Within PBE+U, Cs2CuMnF6 (space group R3m) is found to have a formation energy per atom of -2.66 eV per atom.

ordered K0.5Rb0.5YCdAs2 (space group Cm) was studied in DFT (PBEsol), where its calculated min. direct gap equals 0.763 eV.